## Cu₃Sb (tricopper antimonide) (I4/mmm, no. 139)
r²SCAN results
theoretical bandgap: 0.00 eV

## Ag3AuS2 (R-3m)
MACE-MPA-0 (machine-learned potential) results
enthalpy of formation: -0.07 eV/atom

## Br₆In₂KSc (R3, no. 146)
PBEsol results
theoretical bandgap: 2.29 eV

## BiDy₄Pt₄Sb₃ (P-43m, no. 215)
HSE06 results
spin polarization near the Fermi level: -90.69 %
highest spin magnetic moment among all atomic sites: 5.159 μ_B

## HfTiNbN3 (I4mm), at 4.5 GPa
LDA results
theoretical bandgap: 0.00 eV

## Cd₂CuTi₆ (Fmmm, no. 69)
r2SCAN+SOC results
remark: doubtful: the cell and its end members may not have kept one structure
mixing enthalpy with respect to I4/mmm Ti₂Cd and I4/mmm Ti₂Cu: 46.78 meV/atom

## TiO₂ (titania) (I4/m, no. 87), cell parameters taken from GeO₂
DD-r2SCANH results
theoretical minimum direct energy gap: 5.133 eV
observed: unstrained TiO2 (anatase, I41/amd): smallest direct gap = 3.5 eV

## Ta₃Te₄ (P6₃/m, no. 176)
vdW-DF3-opt2 results
mean density of states in a window of roughly ±0.4 eV centred on EF: 0.419 states/eV per atom